| compound | case | functional | remark | result |
|---|---|---|---|---|
| amorphous Si3N4 with 4.3 NH2 and 4.3 NH per 100 Å² of surface | reaction C2H3O2* + H* → CH4 + CO2* at a full inhibitor layer of acetic acid (bound by AcOH + NH2* → C2H3O2* + NH3; 4.3 per nm²), 1.16 nm² cell | transition-state theory on optB88-vdW//r2SCAN+rVV10 | r2SCAN+rVV10 missed its lab check on layers' densities and losses; its edge-sharing tetrahedra may be unusually reactive; one patch of a glass that a learned potential made; the loss may only thin the layer; the slab has a lower form; with estimated vibrations | log10 of the net rate per site in s⁻¹, ignoring competing reactions (150 °C) -28.6; log10 of the net rate per site in s⁻¹, ignoring competing reactions (250 °C) -20.6; log10 of the net rate per site in s⁻¹, ignoring competing reactions (350 °C) -15.2; log10 of the net rate per site in s⁻¹, ignoring competing reactions (450 °C) -11.2 |
| methylated a-SiO2 (SiOCH model) with 2.8 Si-CH3 and 1.4 OH per nm² | reaction [C4H12NSi]* + CoCp(CO)2 → [C4H12NSi]Co(C5H5)(CO)* + CO (CoCp(CO)2 = dicarbonyl(cyclopentadienyl)cobalt) at a full inhibitor layer of bis(dimethylamino)dimethylsilane (bound by SiMe2(NMe2)2 + H* → SiC4H12N* + C2H7N; 0.7 per nm²), 1.45 nm² cell, gas at 10 Pa | transition-state theory on HSE06-D3(BJ)//r2SCAN+rVV10 | not checked against measurements; its electronic state is in doubt; one patch of a glass that a learned potential made; the slab may have a lower form; with estimated vibrations | log10 of the net rate per site in s⁻¹, ignoring competing reactions (150 °C) -14.1; log10 of the net rate per site in s⁻¹, ignoring competing reactions (250 °C) -11.6; log10 of the net rate per site in s⁻¹, ignoring competing reactions (350 °C) -9.8 |